compound; case; theory; remark; result
a-SiO2 (1.4 free OH nm⁻²); etch step (*O)3Si(OH) + H2O(g) → (*O)2Si(OH)2 + *OH (H2O breaking the Si-O back bond, with a neighbouring group of the surface as the proton's relay), at the Si atom initially coordinated to four O atoms at 1.62, 1.64, 1.64 and 1.66 Å, breaking the 1.64 Å bond, 1.45 nm² supercell; r²SCAN+rVV10; "one patch of a glass that a learned potential made; one site of one small amorphous model; other bonds change too; the surface is metastable, as it has a lower form"; "length of the newly formed Si–O bond in the product 1.63 angstrom; product-state O-H distance, shorter of the two newly formed bonds 0.96 angstrom; longer new O-H bond, product-state length 0.97 angstrom"
I/Si(100)-(2×1) with I-Si-Si-I dimers; etch step (*Si)2(*SiI)SiI + H2O(g) → (*Si)2(*SiI)Si(OH) + HI(g) (H2O replacing I), simulation cell of 1.18 nm²; r²SCAN+rVV10; includes the strain of a crowded layer; length of the newly formed Si–O bond in the product 1.64 angstrom